First-principles data

formula	system	method	remark	interlayer spacing between cation layers 1 and 2 (numbered from the surface, averaged over both faces) [Å]	interlayer spacing between cation layers 2 and 3 (numbered from the surface, averaged over both faces) [Å]	interlayer spacing between cation layers 3 and 4 (numbered from the surface, averaged over both faces) [Å]
isolated slab with 6 metal-atom layers built from bulk antipolar Pbca ZrO2 in the (001) orientation	indexed on a 10.1 × 5.3 × 5.1 Å cell, with 2 HF taken up on each face per 53 Å² cell	r2SCAN+rVV10	not checked against measurements	2.478	2.539	2.534